amorphous ternary oxide containing indium and gallium in a mole ratio of 1 to 2, O atom (bonded to 3 Ga; 3.58 Å from the defect) at an O vacancy (charge 0; the missing O was bonded to 4 Ga; nearest metals Ga at 1.8 Å, Ga at 2.1 Å, Ga at 2.3 Å, Ga at 2.3 Å and Ga at 3.2 Å)
functional: HSE06 on r2SCAN geometries
remark: such values missed their lab check; a learned potential made the glass
¹⁷O quadrupolar coupling constant C_Q: 6.27 MHz

InGaZnO4 in the amorphous state, O atom (bonded to 2 In and 2 Zn; 2.62 Å from the defect) at an O vacancy (charge +2; the missing O was bonded to 1 In, 2 Ga and 1 Zn; nearest metals Ga at 2.2 Å, Ga at 2.2 Å, In at 2.3 Å, Zn at 2.7 Å and In at 3.3 Å)
functional: HSE06 on r2SCAN geometries
remark: such values missed their lab check; a learned potential made the glass
¹⁷O quadrupolar coupling constant C_Q: 1.62 MHz

amorphous mixed oxide of indium, gallium and zinc in the atomic proportions 1:2:1, O atom (bonded to 1 In, 2 Ga and 1 Zn; 2.86 Å from the defect) at interstitial H (charge -1; as a hydroxyl; nearest metals Ga at 2.5 Å, Ga at 2.6 Å, Zn at 2.6 Å, In at 2.8 Å and Ga at 2.8 Å)
functional: DFT (r2SCAN)
remark: such values missed their lab check; a learned potential made the glass; it may ionize in a larger cell; metals trap two of the electrons, and in HSE06 such forms are almost never as stable as charge +1
¹⁷O quadrupolar coupling constant C_Q: 1.61 MHz
quadrupolar asymmetry parameter ηQ: 0.57

amorphous In-Ga-Zn oxide (In:Ga:Zn = 3:1:2), O atom (bonded to 1 In and 2 Ga; 2.94 Å from the defect) at an O vacancy holding two H (charge +2; as one H on metal and a hydroxyl; the missing O was bonded to 1 In, 1 Ga and 2 Zn; nearest metals Zn at 1.7 Å, Ga at 2.0 Å, Zn at 2.1 Å, In at 3.0 Å and Ga at 3.4 Å)
functional: DFT (r2SCAN)
remark: such values missed their lab check; a learned potential made the glass; includes a lasting rearrangement of the glass
¹⁷O quadrupolar coupling constant C_Q: 5.53 MHz
quadrupolar asymmetry parameter ηQ: 0.53